At the r2SCAN level, monoclinic Ba2Si3O8 (space group #12) shows an effective mass of electrons of 0.53 m₀.

At the LDA level, double perovskite YNaCs2Br6 shows an effective mass of electrons of 1.00 m₀.

At the LDA level, InTlF6 (space group R-3) (on the lattice of InRhF6) shows an effective mass of electrons of 0.42 m₀.

At the BLYP level, orthorhombic HfSrBaS4 (space group #65) ((001) in-plane biaxial strain of -0.5%) (remark: doubtful) shows an effective mass of electrons of 0.25 m₀.

According to GLLB-SC, hexagonal ordered Si0.5Ge0.5 (space group #187) ((10-10) in-plane biaxial strain of +1.5%) has an effective mass of electrons of 0.34 m₀.

According to MS0, monoclinic C2H6Hg (space group #14) (remark: doubtful) has an effective mass of electrons of 1.31 m₀.

According to WC, B3 BeS ((111) in-plane biaxial strain of -0.75%) has an effective mass of electrons of 0.36 m₀.

At the r2SCAN level, rhombohedral Li3SbS3 (space group #148) ((0001) in-plane biaxial strain of +2%) shows an effective mass of electrons of 1.13 m₀.